Q: What does DFT-PBEsol give for TaNb3Mo4 [Pmmm]?
A: The calculated bandgap is 0.00 eV.